Li2AgF4 (P21/c) was studied in r²SCAN, where its theoretical density equals 3.83 g cm⁻³, its E$_{compound}$ − E$_{competing}$ phases equals 62 meV/atom and its crystal binding energy relative to isolated atoms equals 3.68 eV/atom.
CaMoO$_{4}$Y (P4$_{1}$22) was studied in r²SCAN+U, where its theoretical density equals 4.69 g cm⁻³ and its E$_{compound}$ − E$_{competing}$ phases equals 40 meV/atom.
Within r²SCAN, AlF$_{2}$HO (Cmm2) is found to have a theoretical density of 2.39 g cm⁻³, an E$_{compound}$ − E$_{competing}$ phases of 34 meV/atom and a crystal binding energy relative to isolated atoms of 5.01 eV/atom.
Measurements on HfSiO4 (tetragonal, I41/amd) find a density of 7 g/cm³ (298 K). Within GGA-PBE, HfSiO4 (Cmcm) is found to have a theoretical density of 6.58 g cm⁻³, an E$_{compound}$ − E$_{competing}$ phases of 145 meV/atom and a crystal binding energy relative to isolated atoms of 6.90 eV/atom.
In the lab, AsPd2 (P-62m) shows a density of 10.33 g/cm³ (β, Fe2P type (C22), directly measured density). AsPd$_{2}$ (P$\bar{6}$2m) was studied in r²SCAN, where its theoretical density equals 10.19 g cm⁻³, its E$_{compound}$ − E$_{competing}$ phases equals 14 meV/atom, its crystal binding energy relative to isolated atoms equals 4.05 eV/atom and its electronic DOS g(E$_{F}$) equals 0.54 per eV per atom.
FN$_{3}$SZr$_{3}$ (R$\bar{3}$m) was studied in r²SCAN+rVV10, where its theoretical density equals 5.47 g cm⁻³, its E$_{compound}$ − E$_{competing}$ phases equals 51 meV/atom and its crystal binding energy relative to isolated atoms equals 6.84 eV/atom.
K2WTcO6 (Fm-3m) was studied in r²SCAN, where its theoretical density equals 6.26 g cm⁻³ and its crystal binding energy relative to isolated atoms equals 5.45 eV/atom.
NaO$_{3}$Os (R$\bar{3}$) was studied in r²SCAN+rVV10, where its theoretical density equals 7.05 g cm⁻³ and its crystal binding energy relative to isolated atoms equals 5.08 eV/atom.
Measurements on NNb (cubic, Fm-3m) find a density of 8360 kg/m³. Measurements on NNb (phase not stated) find a cohesive energy of 7.51 eV per atom. Within r²SCAN, WC-type NNb is found to have a theoretical density of 8.17 g cm⁻³, an E$_{compound}$ − E$_{competing}$ phases of 6 meV/atom, a crystal binding energy relative to isolated atoms of 6.94 eV/atom and an electronic DOS g(E$_{F}$) of 0.08 per eV per atom.
F$_{6}$NbV (P6$_{3}$/mmc) was studied in r²SCAN+U, where its theoretical density equals 3.25 g cm⁻³ and its E$_{compound}$ − E$_{competing}$ phases equals 72 meV/atom.
Within r²SCAN+rVV10, B$_{2}$Bi$_{3}$Cs$_{5}$S$_{10}$ (P2/m) is found to have a theoretical density of 4.66 g cm⁻³, an E$_{compound}$ − E$_{competing}$ phases of 23 meV/atom and a crystal binding energy relative to isolated atoms of 3.70 eV/atom.
CrITe$_{2}$V (Pnma) was studied in r²SCAN, where its theoretical density equals 5.74 g cm⁻³ and its crystal binding energy relative to isolated atoms equals 3.36 eV/atom.
Within r²SCAN, Be$_{5}$CuLi (P$\bar{6}$m2) is found to have a theoretical density of 3.04 g cm⁻³, an E$_{compound}$ − E$_{competing}$ phases of 19 meV/atom, a crystal binding energy relative to isolated atoms of 3.54 eV/atom and an electronic DOS g(E$_{F}$) of 0.11 per eV per atom.
Within r²SCAN, BaTi2As2O (P4/mmm) is found to have a theoretical density of 5.48 g cm⁻³, an E$_{compound}$ − E$_{competing}$ phases of -34 meV/atom, a crystal binding energy relative to isolated atoms of 5.15 eV/atom and an electronic DOS g(E$_{F}$) of 0.08 per eV per atom.
CrGdO$_{6}$Te (P$\bar{3}$1c) was studied in r²SCAN+U, where its theoretical density equals 6.35 g cm⁻³.
As measured, CdCu2SiTe4 (I-42m) has a density of 5.8811 g/cm³ (tetragonal, calculated from X-ray cell). stannite CdCu$_{2}$SiTe$_{4}$ (I$\bar{4}$2m) was studied in r²SCAN, where its theoretical density equals 5.77 g cm⁻³, its E$_{compound}$ − E$_{competing}$ phases equals 7 meV/atom and its crystal binding energy relative to isolated atoms equals 3.06 eV/atom.